{"formula": "Zr-Pt-Zn compound ZrPtZn2", "sg": "#63", "xc": "hybrid DFT (HSE06)", "computed energy band gap [eV]": 0.00}